| compound | space group | case | functional | remark | result |
|---|---|---|---|---|---|
| cubic ordered AlSb0.75As0.25 | P-43m | antimony on the aluminum site | DFT-HSE06 | further charges may be stable | emission bandwidth at 300 K for electron capture by a center of charge +2 0.24 eV |
| rhombohedral Sr7Hf(BO3)6 | R-3 | nitrogen substitutional on oxygen, 18f lattice site located at 0.04, 0.16, 0.38 | r2SCAN with HSE06 band edges | - | emission bandwidth at 300 K for electron capture by a center of charge 0 0.76 eV |
| columbite-type magnesium niobate | - | chlorine substitutional on oxygen, on the 8d position, fractional coordinates 0.08, 0.12, 0.59 | r2SCAN with HSE06 band edges | further charges may be stable | full width at half maximum of the emission band at 300 K for hole capture at charge 0 0.65 eV |
| tetragonal MgAs4 | P41212 | sulfur substitutional on arsenic, 8b site (0.02, 0.9, 0.13) | r2SCAN with HSE06 band edges | - | full width at half maximum of the emission band at 300 K for hole capture at charge 0 0.37 eV |